Q: What does HSE give for Ta substituting for Y (site 1 of 2) in YSi3 (space group I4/mmm) (1 in 8)?
A: The density of states within about 0.4 eV of the Fermi energy is 0.320 states/eV per atom.